Computed values

| Crystal | Case | Method | Remark | Result |
|---|---|---|---|---|
| bare m-HfO2(-111) surface | C atom (in C4H10Ga; bonded to 3 H and C; 2.3 Å above the adsorbate-free surface's top heavy atom) of the adsorbed product of the step GaEt3 → GaEt2* + Et*, coverage 0.76 × 10¹⁴ cm⁻² | r2SCAN ΔSCF on r2SCAN+rVV10 geometries | not checked against measurements; the product may have lower forms | ΔBE(C 1s) vs. C bonded to 3 H and C in GaEt3(g) -0.31 eV; initial-state part of the C 1s shift (relative to C bonded to 3 H and C in gaseous GaEt3) 0.89 eV; final-state contribution to the C 1s core-level binding-energy shift relative to C bonded to 3 H and C in gas-phase GaEt3 -1.20 eV |
| α-cristobalite SiO2(101) surface with 2.4 OSi(CH3)3 and 2.4 OH groups per nm² | C atom (in a molecule with no bond to the surface; bonded to H and 2 C; one of 3 alike) of intact adsorbed pyridine, coverage 0.61 × 10¹⁴ cm⁻² | r2SCAN ΔSCF on r2SCAN+rVV10 geometries | not checked against measurements; one of several forms of this termination | shift in C 1s binding energy relative to C with H and 2 C neighbours in gas-phase pyridine, averaged over 3 such atoms -0.33 eV; initial-state part of the C 1s shift (relative to C bonded to H and 2 C in gaseous pyridine, a mean over 3 such atoms) 0.52 eV; final-state (screening) part of the C 1s shift (relative to C bonded to H and 2 C in gaseous pyridine, a mean over 3 such atoms) -0.85 eV |
| bare m-ZrO2(-111) surface | C atom (in C2F3O2; bonded to 2 O and C) of reacted CF3COOH (split into C2F3O2 (on Zr) and H (on O)), coverage 0.75 × 10¹⁴ cm⁻² | PBEsol ΔSCF on r2SCAN+rVV10 geometries | not checked against measurements; other products may be lower; less sure, as electrons probably drifted into a level that the hole pulls down | chemical shift ΔEb of the carbon 1s binding energy relative to carbon bonded to 2 oxygen atoms and to carbon in CF3COOH vapour -2.40 eV |
| (0001) surface of ruthenium with every fcc hollow occupied by one hydrogen atom | C atom (in a molecule with no bond to the surface; bonded to 3 C and Ru; one of 2 alike) of intact adsorbed Ru(EtCp)2, coverage 0.99 × 10¹⁴ cm⁻² | PBEsol ΔSCF on r2SCAN+rVV10 geometries | not checked against measurements; the hole is probably overscreened in this small cell | core-level C 1s binding-energy shift (relative to C bonded to 3 C and Ru in gaseous Ru(EtCp)2, after adding the adsorbate-free surface's work function) -0.70 eV |
| amorphous Al2O3 with 7.2 OH per nm² | C atom (bonded to 2 H, N and C) of intact adsorbed EtNH2, coverage 0.90 per nm² | r2SCAN ΔSCF on r2SCAN+rVV10 geometries | not checked against measurements; one small patch, and a learned potential made the glass; the surface is metastable, as it has a lower form | core-level C 1s binding-energy shift (relative to C bonded to 2 H, N and C in gaseous EtNH2) 0.20 eV; initial-state part of the C 1s shift (relative to C bonded to 2 H, N and C in gaseous EtNH2) 1.22 eV; final-state (screening) part of the C 1s shift (relative to C bonded to 2 H, N and C in gaseous EtNH2) -1.02 eV |
| bare W(110) | C atom (bonded to 3 H and C; 2.8 Å above the adsorbate-free surface's top heavy atom) of intact adsorbed ZnEt2, coverage 0.88 per nm² | PBEsol ΔSCF on r2SCAN+rVV10 geometries | not checked against measurements; at best metastable, as a reacted form is lower | C 1s CLS (reference: C bonded to 3 H and C in gas-phase Et2Zn, work function φ of the adsorbate-free surface added) -1.11 eV |
| bare Cu(100) | C atom (bonded to H, 2 C and Ru, and to Cu of the surface) of intact adsorbed Ru(EtCp)2, coverage 0.99 per nm² | PBEsol ΔSCF on r2SCAN+rVV10 geometries | not checked against measurements; partly dissociated, with a bond stretched by over 18% | ΔEB(C 1s) after adding the work function Φ of the adsorbate-free surface, relative to C bound to H, 2 C and Ru in gaseous (EtCp)2Ru (1.43, 1.43 and 2.18 Å from its non-H neighbors) -0.82 eV |
| SiO2 on the polar faces of 4H-SiC (model 4) | C atom (bonded to 1 C at 1.65 Å and 3 Si at 1.88 to 1.95 Å; 1.2 Å from the defect's centre; 1.3 Å into the 4H-SiC from the interface at the Si face (0001) of 4H-SiC) at a regular C-C bond with added 2 H (charge +2; 0.1 Å into the 4H-SiC from the interface at the Si face (0001) of 4H-SiC) in a stack | r2SCAN ΔSCF on HSE06 geometries | atoms' shifts narrowly missed their lab check; one small model of the interface; a bond of the stack has broken; the named bond stays whole, and another breaks | C 1s core-level shift (CLS) referenced to the same atom in the defect-free cell 1.09 eV |
| clean 4H-SiC (11-20) | C atom (in C2H5Zn; bonded to 3 H and C) of reacted ZnEt2 (split into C2H5Zn (on C and Si) and C2H5 (on Si)), coverage 0.93 × 10¹⁴ cm⁻² | HSE06 ΔSCF on r2SCAN+rVV10 geometries | not checked against measurements; other products may be lower | shift in C 1s core-electron binding energy from that of C bonded to 3 H and C in gas-phase ZnEt2 -0.13 eV |
| amorphous InGaZnO4 with 6.9 OH per nm² | C atom (in C8H20N2OTa; bonded to N and 3 C) of the adsorbed product of the step O-Ta(NtBu)(NEt2)2* + H2O → O-Ta(NtBu)(NEt2)(OH)* + HNEt2 (earlier: Ta(NtBu)(NEt2)3 binds at O-H and loses NEt2 as HNEt2), coverage 0.86 per nm² | HSE06 ΔSCF on r2SCAN+rVV10 geometries | not checked against measurements; one small patch, and a learned potential made the glass; the surface is metastable, as it has a lower form; the product may have lower forms | core-level C 1s binding-energy shift (relative to C bonded to N and 3 C in gaseous Ta(NtBu)(NEt2)3) -0.77 eV |
| β-Si3N4 (0001) facet functionalized with OH at 6.0/nm² and NH at 6.0/nm² | C atom (in C8H25N4Ti; bonded to 3 H and N; one of 8 alike) of reacted Ti(NMe2)4 (turned into C8H25N4Ti (with H from the slab, on O)), coverage 0.67 × 10¹⁴ cm⁻² | r2SCAN ΔSCF on r2SCAN+rVV10 geometries | not checked against measurements; the surface is metastable, as it has a lower form; other products may be lower | C 1s binding energy shift with respect to C bonded to 3 H and N in gaseous tetrakis(dimethylamido)titanium, average of 8 such atoms -0.07 eV; initial-state part of the C 1s shift (relative to C bonded to 3 H and N in gaseous Ti(NMe2)4, a mean over 8 such atoms) 0.77 eV; final-state (screening) part of the C 1s shift (relative to C bonded to 3 H and N in gaseous Ti(NMe2)4, a mean over 8 such atoms) -0.84 eV |
| pristine Mo(110) | C atom (bonded to 2 H, N and C; one of 2 alike) of intact adsorbed HNEt2, coverage 0.89 × 10¹⁴ cm⁻² | PBEsol ΔSCF on r2SCAN+rVV10 geometries | not checked against measurements | core-level C 1s binding-energy shift (relative to C bonded to 2 H, N and C in gaseous HNEt2, after adding the adsorbate-free surface's work function) -0.61 eV |